Calculated properties

crystal, system, theory, remark, result
gas-phase reaction between YCl₃ and CH₃ yielding YCl₂ and CH₃Cl by abstraction, -, transition-state theory with Eckart tunneling on PW6B95-D3(BJ)//ωB97X-D3(BJ), not checked against measurements, log₁₀ of the rate coefficient in cm³ molecule⁻¹ s⁻¹ at 100 °C in the high-pressure limit -30.6; log₁₀ of the rate coefficient in cm³ molecule⁻¹ s⁻¹ at 200 °C in the high-pressure limit -26.1; log₁₀ of the rate coefficient in cm³ molecule⁻¹ s⁻¹ at 300 °C in the high-pressure limit -23.4; log₁₀ of the rate coefficient in cm³ molecule⁻¹ s⁻¹ at 400 °C in the high-pressure limit -21.7
the gas-phase oxidative addition PtCl2(CO)2 + HF → PtHCl2F(CO)2, -, transition-state theory with Eckart tunneling on r2SCAN-D4//ωB97X-D3(BJ), the same calculation in ωB97M-V missed its lab check on rates; a far lower saddle may exist; may be far slower at low pressure, log₁₀ of the rate coefficient in cm³ molecule⁻¹ s⁻¹ at 100 °C in the high-pressure limit -49.6; log₁₀ of the rate coefficient in cm³ molecule⁻¹ s⁻¹ at 200 °C in the high-pressure limit -41.8; log₁₀ of the rate coefficient in cm³ molecule⁻¹ s⁻¹ at 300 °C in the high-pressure limit -36.7; log₁₀ of the rate coefficient in cm³ molecule⁻¹ s⁻¹ at 400 °C in the high-pressure limit -33.1
the gas-phase abstraction Pt(acac)2 + NH2 → Pt(CH3C(O)CHC(CH2)O)(acac) + NH3, acac: acetylacetonate, transition-state theory with Eckart tunneling on PW6B95-D3(BJ)//ωB97X-D3(BJ), not checked against measurements, log₁₀ of the rate coefficient in cm³ molecule⁻¹ s⁻¹ at 100 °C in the high-pressure limit -14.9; log₁₀ of the rate coefficient in cm³ molecule⁻¹ s⁻¹ at 200 °C in the high-pressure limit -14.5; log₁₀ of the rate coefficient in cm³ molecule⁻¹ s⁻¹ at 300 °C in the high-pressure limit -14.2; log₁₀ of the rate coefficient in cm³ molecule⁻¹ s⁻¹ at 400 °C in the high-pressure limit -14.0
the gas-phase silylation SiF4 + SiHCl3 → SiCl3SiF3 + HF, -, transition-state theory with Eckart tunneling on ωB97M-V//ωB97X-D3(BJ), not checked against measurements, log₁₀ of the rate coefficient in cm³ molecule⁻¹ s⁻¹ at 100 °C in the high-pressure limit -57.3; log₁₀ of the rate coefficient in cm³ molecule⁻¹ s⁻¹ at 200 °C in the high-pressure limit -48.2; log₁₀ of the rate coefficient in cm³ molecule⁻¹ s⁻¹ at 300 °C in the high-pressure limit -42.2; log₁₀ of the rate coefficient in cm³ molecule⁻¹ s⁻¹ at 400 °C in the high-pressure limit -38.0
gas-phase reaction between ScBr₃ and CH₃ yielding ScBr₂ and CH₃Br by abstraction, -, transition-state theory with Eckart tunneling on PW6B95-D3(BJ)//ωB97X-D3(BJ), "not checked against measurements; in ωB97M-V at 300 °C it's limited by the products' separation, so only an upper bound", log₁₀ of the rate coefficient in cm³ molecule⁻¹ s⁻¹ at 100 °C in the high-pressure limit -27.3; log₁₀ of the rate coefficient in cm³ molecule⁻¹ s⁻¹ at 200 °C in the high-pressure limit -23.5; log₁₀ of the rate coefficient in cm³ molecule⁻¹ s⁻¹ at 300 °C in the high-pressure limit -21.0; log₁₀ of the rate coefficient in cm³ molecule⁻¹ s⁻¹ at 400 °C in the high-pressure limit -19.3
the gas-phase ligand exchange InCl3 + Si(CH3)3(N(CH3)2) → In(N(CH3)2)Cl2 + SiCl(CH3)3, -, transition-state theory with Eckart tunneling on r2SCAN-D4//ωB97X-D3(BJ), not checked against measurements; the pair may be trapped as a complex, log₁₀ of the rate coefficient in cm³ molecule⁻¹ s⁻¹ at 100 °C in the high-pressure limit -20.5; log₁₀ of the rate coefficient in cm³ molecule⁻¹ s⁻¹ at 200 °C in the high-pressure limit -19.7; log₁₀ of the rate coefficient in cm³ molecule⁻¹ s⁻¹ at 300 °C in the high-pressure limit -19.1; log₁₀ of the rate coefficient in cm³ molecule⁻¹ s⁻¹ at 400 °C in the high-pressure limit -18.6
"gas-phase abstraction by Cl from Cu(N,N'-dimethylacetamidinate), giving Cu(CH₃NC(CH₂)NCH₃) + HCl", "Me-amd: N,N'-dimethylacetamidinate", transition-state theory with Eckart tunneling on PW6B95-D3(BJ)//ωB97X-D3(BJ), not checked against measurements; the pair may be trapped as a complex, log₁₀ of the rate coefficient in cm³ molecule⁻¹ s⁻¹ at 100 °C in the high-pressure limit -9.4; log₁₀ of the rate coefficient in cm³ molecule⁻¹ s⁻¹ at 200 °C in the high-pressure limit -9.5; log₁₀ of the rate coefficient in cm³ molecule⁻¹ s⁻¹ at 300 °C in the high-pressure limit -9.6; log₁₀ of the rate coefficient in cm³ molecule⁻¹ s⁻¹ at 400 °C in the high-pressure limit -9.8
metathesis reaction RuCl₄ + AlI₃ → RuCl₃I + AlClI₂ in the gas phase, -, transition-state theory with Eckart tunneling on PW6B95-D3(BJ)//ωB97X-D3(BJ), "not checked against measurements; in ωB97M-V at 300 °C it's limited by collisions, so only an upper bound; a ground state's spin is unsure; overstated, as the saddle lies below the reactants", log₁₀ of the rate coefficient in cm³ molecule⁻¹ s⁻¹ at 100 °C in the high-pressure limit -9.7; log₁₀ of the rate coefficient in cm³ molecule⁻¹ s⁻¹ at 200 °C in the high-pressure limit -9.7; log₁₀ of the rate coefficient in cm³ molecule⁻¹ s⁻¹ at 300 °C in the high-pressure limit -9.7; log₁₀ of the rate coefficient in cm³ molecule⁻¹ s⁻¹ at 400 °C in the high-pressure limit -9.6
gas-phase silylation Cu(dmap)2 + SiHCl3 → Cu(SiCl3)(dmap) + Hdmap, "Hdmap: 1-dimethylamino-2-propanol, dmap: 1-dimethylamino-2-propoxide", transition-state theory with Eckart tunneling on PW6B95-D3(BJ)//ωB97X-D3(BJ), not checked against measurements, log₁₀ of the rate coefficient in cm³ molecule⁻¹ s⁻¹ at 100 °C in the high-pressure limit -18.3; log₁₀ of the rate coefficient in cm³ molecule⁻¹ s⁻¹ at 200 °C in the high-pressure limit -17.9; log₁₀ of the rate coefficient in cm³ molecule⁻¹ s⁻¹ at 300 °C in the high-pressure limit -17.6; log₁₀ of the rate coefficient in cm³ molecule⁻¹ s⁻¹ at 400 °C in the high-pressure limit -17.4
gas-phase abstraction Pt(MeCp)(CH3)3 + O → Pt(cyclo[C(CH2)CHCHCHCH])(CH3)3 + OH, -, transition-state theory with Eckart tunneling on ωB97M-V//ωB97X-D3(BJ), not checked against measurements, log₁₀ of the rate coefficient in cm³ molecule⁻¹ s⁻¹ at 100 °C in the high-pressure limit -14.2; log₁₀ of the rate coefficient in cm³ molecule⁻¹ s⁻¹ at 200 °C in the high-pressure limit -13.9; log₁₀ of the rate coefficient in cm³ molecule⁻¹ s⁻¹ at 300 °C in the high-pressure limit -13.6; log₁₀ of the rate coefficient in cm³ molecule⁻¹ s⁻¹ at 400 °C in the high-pressure limit -13.3
metathesis reaction BBr₃ + BCl₃ → BBr₂Cl + BBrCl₂ in the gas phase, -, transition-state theory with Eckart tunneling on r2SCAN-D4//ωB97X-D3(BJ), not checked against measurements, log₁₀ of the rate coefficient in cm³ molecule⁻¹ s⁻¹ at 100 °C in the high-pressure limit -23.4; log₁₀ of the rate coefficient in cm³ molecule⁻¹ s⁻¹ at 200 °C in the high-pressure limit -21.5; log₁₀ of the rate coefficient in cm³ molecule⁻¹ s⁻¹ at 300 °C in the high-pressure limit -20.3; log₁₀ of the rate coefficient in cm³ molecule⁻¹ s⁻¹ at 400 °C in the high-pressure limit -19.4
the gas-phase protolysis WH2Cp2 + CH3CH2OH → WH(CH3CH2O)Cp2 + H2, -, transition-state theory with Eckart tunneling on PW6B95-D3(BJ)//ωB97X-D3(BJ), the same calculation in ωB97M-V missed its lab check on rates, log₁₀ of the rate coefficient in cm³ molecule⁻¹ s⁻¹ at 100 °C in the high-pressure limit -45.1; log₁₀ of the rate coefficient in cm³ molecule⁻¹ s⁻¹ at 200 °C in the high-pressure limit -38.8; log₁₀ of the rate coefficient in cm³ molecule⁻¹ s⁻¹ at 300 °C in the high-pressure limit -34.6; log₁₀ of the rate coefficient in cm³ molecule⁻¹ s⁻¹ at 400 °C in the high-pressure limit -31.6
the gas-phase oxidative addition Rh(hfac)(CO)2 + SiH2Cl2 → RhH(SiHCl2)(hfac)(CO)2, hfac: hexafluoroacetylacetonate, transition-state theory with Eckart tunneling on ωB97M-V//ωB97X-D3(BJ), this method missed its lab check on rates; may be far slower at low pressure, log₁₀ of the rate coefficient in cm³ molecule⁻¹ s⁻¹ at 100 °C in the high-pressure limit -22.1; log₁₀ of the rate coefficient in cm³ molecule⁻¹ s⁻¹ at 200 °C in the high-pressure limit -20.7; log₁₀ of the rate coefficient in cm³ molecule⁻¹ s⁻¹ at 300 °C in the high-pressure limit -19.8; log₁₀ of the rate coefficient in cm³ molecule⁻¹ s⁻¹ at 400 °C in the high-pressure limit -19.1
gas-phase ligand exchange Ni(Me-amd)2 + SiH2Cl2 → Ni(Me-amd)Cl + SiH2ClN(C(CH3)(NCH3))(CH3), "Me-amd: N,N'-dimethylacetamidinate", transition-state theory with Eckart tunneling on PBE0-D3(BJ)//ωB97X-D3(BJ), "not checked against measurements; spin-contaminated; part of the path wasn't followed, so the barrier may be higher; needs a change of spin, so may be far slower; overstated, as the saddle lies below the reactants", base-10 logarithm of the bimolecular rate constant in cm³ molecule⁻¹ s⁻¹ for the singlet path at 100 °C in the high-pressure limit -11.8; base-10 logarithm of the bimolecular rate constant in cm³ molecule⁻¹ s⁻¹ for the singlet path at 200 °C in the high-pressure limit -12.6; base-10 logarithm of the bimolecular rate constant in cm³ molecule⁻¹ s⁻¹ for the singlet path at 300 °C in the high-pressure limit -13.0; base-10 logarithm of the bimolecular rate constant in cm³ molecule⁻¹ s⁻¹ for the singlet path at 400 °C in the high-pressure limit -13.3
gas-phase ligand exchange PtH2(CH3)Cp + SiH4 → PtH3Cp + SiH3CH3, -, transition-state theory with Eckart tunneling on PBE0-D3(BJ)//ωB97X-D3(BJ), "not checked against measurements; part of the path wasn't followed, so the barrier may be higher; a far lower saddle may exist", log₁₀ of the rate coefficient in cm³ molecule⁻¹ s⁻¹ at 100 °C in the high-pressure limit -36.8; log₁₀ of the rate coefficient in cm³ molecule⁻¹ s⁻¹ at 200 °C in the high-pressure limit -32.0; log₁₀ of the rate coefficient in cm³ molecule⁻¹ s⁻¹ at 300 °C in the high-pressure limit -28.7; log₁₀ of the rate coefficient in cm³ molecule⁻¹ s⁻¹ at 400 °C in the high-pressure limit -26.5
metathesis reaction ZnCl₂ + SiH(CH₃)₃ → ZnHCl + SiCl(CH₃)₃ in the gas phase, -, transition-state theory with Eckart tunneling on r2SCAN-D4//ωB97X-D3(BJ), not checked against measurements, log₁₀ of the rate coefficient in cm³ molecule⁻¹ s⁻¹ at 100 °C in the high-pressure limit -23.0; log₁₀ of the rate coefficient in cm³ molecule⁻¹ s⁻¹ at 200 °C in the high-pressure limit -21.0; log₁₀ of the rate coefficient in cm³ molecule⁻¹ s⁻¹ at 300 °C in the high-pressure limit -19.7; log₁₀ of the rate coefficient in cm³ molecule⁻¹ s⁻¹ at 400 °C in the high-pressure limit -18.7
metathesis reaction SnCl₂ + SiH₂Cl₂ → SnHCl + SiHCl₃ in the gas phase, -, transition-state theory with Eckart tunneling on r2SCAN-D4//ωB97X-D3(BJ), not checked against measurements, log₁₀ of the rate coefficient in cm³ molecule⁻¹ s⁻¹ at 100 °C in the high-pressure limit -22.1; log₁₀ of the rate coefficient in cm³ molecule⁻¹ s⁻¹ at 200 °C in the high-pressure limit -20.6; log₁₀ of the rate coefficient in cm³ molecule⁻¹ s⁻¹ at 300 °C in the high-pressure limit -19.6; log₁₀ of the rate coefficient in cm³ molecule⁻¹ s⁻¹ at 400 °C in the high-pressure limit -18.9
metathesis reaction RuOF₄ + AlI₃ → RuOF₃I + AlFI₂ in the gas phase, -, transition-state theory with Eckart tunneling on PW6B95-D3(BJ)//ωB97X-D3(BJ), "not checked against measurements; in ωB97M-V at 300 °C it's limited by collisions, so only an upper bound; overstated, as the saddle lies below the reactants", log₁₀ of the rate coefficient in cm³ molecule⁻¹ s⁻¹ at 100 °C in the high-pressure limit -9.7; log₁₀ of the rate coefficient in cm³ molecule⁻¹ s⁻¹ at 200 °C in the high-pressure limit -9.7; log₁₀ of the rate coefficient in cm³ molecule⁻¹ s⁻¹ at 300 °C in the high-pressure limit -9.6; log₁₀ of the rate coefficient in cm³ molecule⁻¹ s⁻¹ at 400 °C in the high-pressure limit -9.6
homogeneous gas-phase protolytic reaction between WOCl₃I and HI producing WOCl₂I₂ and HCl, -, transition-state theory with Eckart tunneling on CCSD(T)//ωB97X-D3(BJ), "the same calculation in ωB97M-V missed its lab check on rates; its basis overbinds saddles with such heavy atoms, so the barrier is probably too low", log₁₀ of the rate coefficient in cm³ molecule⁻¹ s⁻¹ at 100 °C in the high-pressure limit -20.1; log₁₀ of the rate coefficient in cm³ molecule⁻¹ s⁻¹ at 200 °C in the high-pressure limit -18.8; log₁₀ of the rate coefficient in cm³ molecule⁻¹ s⁻¹ at 300 °C in the high-pressure limit -17.9; log₁₀ of the rate coefficient in cm³ molecule⁻¹ s⁻¹ at 400 °C in the high-pressure limit -17.3
homogeneous gas-phase protolytic reaction between SiCl(CH₃)₂(NH₂) and NH₃ producing SiCl(CH₃)(NH₂)₂ and CH₄, -, transition-state theory with Eckart tunneling on CCSD(T)//ωB97X-D3(BJ), the same calculation in ωB97M-V missed its lab check on rates, log₁₀ of the rate coefficient in cm³ molecule⁻¹ s⁻¹ at 100 °C in the high-pressure limit -38.7; log₁₀ of the rate coefficient in cm³ molecule⁻¹ s⁻¹ at 200 °C in the high-pressure limit -33.6; log₁₀ of the rate coefficient in cm³ molecule⁻¹ s⁻¹ at 300 °C in the high-pressure limit -30.2; log₁₀ of the rate coefficient in cm³ molecule⁻¹ s⁻¹ at 400 °C in the high-pressure limit -27.7
gas-phase ligand exchange Pt(CH3)3Cp + Al(CH3)3 → Pt(CH3)4 + Al(CH3)2Cp, -, transition-state theory with Eckart tunneling on r2SCAN-D4//ωB97X-D3(BJ), not checked against measurements, log₁₀ of the rate coefficient in cm³ molecule⁻¹ s⁻¹ at 100 °C in the high-pressure limit -25.1; log₁₀ of the rate coefficient in cm³ molecule⁻¹ s⁻¹ at 200 °C in the high-pressure limit -21.7; log₁₀ of the rate coefficient in cm³ molecule⁻¹ s⁻¹ at 300 °C in the high-pressure limit -20.1; log₁₀ of the rate coefficient in cm³ molecule⁻¹ s⁻¹ at 400 °C in the high-pressure limit -19.4
metathesis reaction GeH₃Cl + SiH₄ → GeH₄ + SiH₃Cl in the gas phase, -, transition-state theory with Eckart tunneling on PBE0-D3(BJ)//ωB97X-D3(BJ), not checked against measurements, log₁₀ of the rate coefficient in cm³ molecule⁻¹ s⁻¹ at 100 °C in the high-pressure limit -36.4; log₁₀ of the rate coefficient in cm³ molecule⁻¹ s⁻¹ at 200 °C in the high-pressure limit -31.3; log₁₀ of the rate coefficient in cm³ molecule⁻¹ s⁻¹ at 300 °C in the high-pressure limit -27.8; log₁₀ of the rate coefficient in cm³ molecule⁻¹ s⁻¹ at 400 °C in the high-pressure limit -25.4
oxidative addition IrCl(CO)₂(g) + CH₃OH(g) → IrH(CH₃O)Cl(CO)₂(g), -, transition-state theory with Eckart tunneling on ωB97M-V//ωB97X-D3(BJ), this method missed its lab check on rates; may be far slower at low pressure; the pair may be trapped as a complex, log₁₀ of the rate coefficient in cm³ molecule⁻¹ s⁻¹ at 100 °C in the high-pressure limit -19.8; log₁₀ of the rate coefficient in cm³ molecule⁻¹ s⁻¹ at 200 °C in the high-pressure limit -18.8; log₁₀ of the rate coefficient in cm³ molecule⁻¹ s⁻¹ at 300 °C in the high-pressure limit -18.0; log₁₀ of the rate coefficient in cm³ molecule⁻¹ s⁻¹ at 400 °C in the high-pressure limit -17.4
metathesis reaction RhH(CO)₄ + In(CH₃)₃ → Rh(CH₃)(CO)₄ + InH(CH₃)₂ in the gas phase, -, transition-state theory with Eckart tunneling on r2SCAN-D4//ωB97X-D3(BJ), not checked against measurements; a far lower saddle may exist, log₁₀ of the rate coefficient in cm³ molecule⁻¹ s⁻¹ at 100 °C in the high-pressure limit -39.8; log₁₀ of the rate coefficient in cm³ molecule⁻¹ s⁻¹ at 200 °C in the high-pressure limit -34.7; log₁₀ of the rate coefficient in cm³ molecule⁻¹ s⁻¹ at 300 °C in the high-pressure limit -31.3; log₁₀ of the rate coefficient in cm³ molecule⁻¹ s⁻¹ at 400 °C in the high-pressure limit -28.9
metathesis reaction In(CH₃)₃ + TiCl₄ → In(CH₃)₂Cl + Ti(CH₃)Cl₃ in the gas phase, -, transition-state theory with Eckart tunneling on ωB97M-V//ωB97X-D3(BJ), "not checked against measurements; part of the path wasn't followed, so the barrier may be higher; overstated, as the saddle lies below the reactants", log₁₀ of the rate coefficient in cm³ molecule⁻¹ s⁻¹ at 100 °C in the high-pressure limit -16.2; log₁₀ of the rate coefficient in cm³ molecule⁻¹ s⁻¹ at 200 °C in the high-pressure limit -16.0; log₁₀ of the rate coefficient in cm³ molecule⁻¹ s⁻¹ at 300 °C in the high-pressure limit -15.9; log₁₀ of the rate coefficient in cm³ molecule⁻¹ s⁻¹ at 400 °C in the high-pressure limit -15.7
the gas-phase abstraction Mo((CH3)3CN)2Cl2 + SiCl3 → Mo((CH3)3CN)2Cl + SiCl4, -, transition-state theory with Eckart tunneling on ωB97M-V//ωB97X-D3(BJ), "not checked against measurements; overstated, as the saddle lies below the reactants", log₁₀ of the rate coefficient in cm³ molecule⁻¹ s⁻¹ at 100 °C in the high-pressure limit -16.4; log₁₀ of the rate coefficient in cm³ molecule⁻¹ s⁻¹ at 200 °C in the high-pressure limit -16.3; log₁₀ of the rate coefficient in cm³ molecule⁻¹ s⁻¹ at 300 °C in the high-pressure limit -16.2; log₁₀ of the rate coefficient in cm³ molecule⁻¹ s⁻¹ at 400 °C in the high-pressure limit -16.2
the gas-phase protolysis WH3Cl3 + H2 → WH4Cl2 + HCl, -, transition-state theory with Eckart tunneling on PW6B95-D3(BJ)//ωB97X-D3(BJ), the same calculation in ωB97M-V missed its lab check on rates; a lower saddle may exist, log₁₀ of the rate coefficient in cm³ molecule⁻¹ s⁻¹ at 100 °C in the high-pressure limit -29.7; log₁₀ of the rate coefficient in cm³ molecule⁻¹ s⁻¹ at 200 °C in the high-pressure limit -25.9; log₁₀ of the rate coefficient in cm³ molecule⁻¹ s⁻¹ at 300 °C in the high-pressure limit -23.4; log₁₀ of the rate coefficient in cm³ molecule⁻¹ s⁻¹ at 400 °C in the high-pressure limit -21.6
gas-phase oxygen transfer Rh(hfac)(CO)2 + N2O → RhO(hfac)(CO)2 + N2, hfac: hexafluoroacetylacetonate, transition-state theory with Eckart tunneling on ωB97M-V//ωB97X-D3(BJ), "this method missed its lab check on rates; needs a change of spin, so may be far slower; a path in another spin may be far faster; a far lower saddle may exist", log10 of the high-pressure-limit rate constant (cm³ molecule⁻¹ s⁻¹) for the triplet pathway at 100 °C -43.5; log10 of the high-pressure-limit rate constant (cm³ molecule⁻¹ s⁻¹) for the triplet pathway at 200 °C -37.0; log10 of the high-pressure-limit rate constant (cm³ molecule⁻¹ s⁻¹) for the triplet pathway at 300 °C -32.8; log10 of the high-pressure-limit rate constant (cm³ molecule⁻¹ s⁻¹) for the triplet pathway at 400 °C -29.7
homogeneous gas-phase protolytic reaction between SiHCl₃ and CH₃SH producing SiHCl₂SCH₃ and HCl, -, transition-state theory with Eckart tunneling on r2SCAN-D4//ωB97X-D3(BJ), the same calculation in ωB97M-V missed its lab check on rates, log₁₀ of the rate coefficient in cm³ molecule⁻¹ s⁻¹ at 100 °C in the high-pressure limit -27.9; log₁₀ of the rate coefficient in cm³ molecule⁻¹ s⁻¹ at 200 °C in the high-pressure limit -25.0; log₁₀ of the rate coefficient in cm³ molecule⁻¹ s⁻¹ at 300 °C in the high-pressure limit -23.1; log₁₀ of the rate coefficient in cm³ molecule⁻¹ s⁻¹ at 400 °C in the high-pressure limit -21.8
the gas-phase abstraction Ru(Me-amd)2(CO)2 + CH3 → Ru(CH3NC(CH2)NCH3)(Me-amd)(CO)2 + CH4, "Me-amd: N,N'-dimethylacetamidinate", transition-state theory with Eckart tunneling on PBE0-D3(BJ)//ωB97X-D3(BJ), not checked against measurements, log₁₀ of the rate coefficient in cm³ molecule⁻¹ s⁻¹ at 100 °C in the high-pressure limit -16.3; log₁₀ of the rate coefficient in cm³ molecule⁻¹ s⁻¹ at 200 °C in the high-pressure limit -15.8; log₁₀ of the rate coefficient in cm³ molecule⁻¹ s⁻¹ at 300 °C in the high-pressure limit -15.3; log₁₀ of the rate coefficient in cm³ molecule⁻¹ s⁻¹ at 400 °C in the high-pressure limit -15.0
gas-phase reaction between GeCl₄ and GeH₃ yielding GeCl₃ and GeH₃Cl by abstraction, -, transition-state theory with Eckart tunneling on ωB97M-V//ωB97X-D3(BJ), -, log₁₀ of the rate coefficient in cm³ molecule⁻¹ s⁻¹ at 100 °C in the high-pressure limit -17.6; log₁₀ of the rate coefficient in cm³ molecule⁻¹ s⁻¹ at 200 °C in the high-pressure limit -16.5; log₁₀ of the rate coefficient in cm³ molecule⁻¹ s⁻¹ at 300 °C in the high-pressure limit -15.8; log₁₀ of the rate coefficient in cm³ molecule⁻¹ s⁻¹ at 400 °C in the high-pressure limit -15.3
gas-phase oxidative addition Mo(EtCp)2 + SiH4 → MoH(EtCp)2(SiH3), -, transition-state theory with Eckart tunneling on r2SCAN-D4//ωB97X-D3(BJ), "the same calculation in ωB97M-V missed its lab check on rates; spin-contaminated; needs a change of spin, so may be far slower; another path, which needs no crossing of spins, may set the rate; may be far slower at low pressure", base-10 logarithm of the bimolecular rate constant in cm³ molecule⁻¹ s⁻¹ for the singlet path at 100 °C in the high-pressure limit -19.3; base-10 logarithm of the bimolecular rate constant in cm³ molecule⁻¹ s⁻¹ for the singlet path at 200 °C in the high-pressure limit -18.1; base-10 logarithm of the bimolecular rate constant in cm³ molecule⁻¹ s⁻¹ for the singlet path at 300 °C in the high-pressure limit -17.2; base-10 logarithm of the bimolecular rate constant in cm³ molecule⁻¹ s⁻¹ for the singlet path at 400 °C in the high-pressure limit -16.6